InAlPAs (P3m1, no. 156), (0001) biaxial strain, ε = -2.4% / r2SCAN / calculated E_gap: 1.04 eV
titania (P42/nmc, no. 137) / r2SCAN / calculated E_gap: 2.89 eV [observed: TiO2 (phase not stated): band gap = 3.1 eV (approximate)]
Pb3SeTe2 (P3m1, no. 156) / HSE06 / calculated E_gap: 1.08 eV
Pb2Sn2I7Br, nanosheet, isotropic in-plane strain of +4% / LDA / calculated E_gap: 1.80 eV
ordered WS1.5Se0.5 (Pmm2, no. 25) / GFN1-xTB (tight binding) / calculated E_gap: 1.58 eV
WVC (tungsten vanadium carbide) (Pna21, no. 33) / PBE / calculated E_gap: 0.00 eV
gallium(II) sulfide, nanosheet, isotropic in-plane strain of +1.5% / PBEsol / calculated E_gap: 2.12 eV
Li4MoFe3P4 (lithium molybdenum iron phosphide) (Amm2, no. 38), (100) biaxial strain, ε = -3% / PBE / calculated E_gap: 0.00 eV
InGaAl4N6 (indium gallium aluminum nitride) (P3m1, no. 156), (0001) biaxial strain, ε = +0.75% / HSE06@PBE / calculated E_gap: 2.65 eV
anatase-type SnO2 (I41/amd), -1.5% biaxial strain in the (100) plane / GW (G0W0@PBE) / calculated E_gap: 3.38 eV [observed: SnO2 (phase not stated): band gap = 3.5 eV (approximate value, undoped n-type)]
antifluorite dimagnesium carbide / GW (G0W0@PBE) / calculated E_gap: 1.32 eV
intermetallic HfMo2Cr (P2/m, no. 10) / PBE / calculated E_gap: 0.00 eV